DFT results

Q: What does PBE give for half-Heusler ScAuSn in F-43m?
A: The formation energy is -0.78 eV/atom.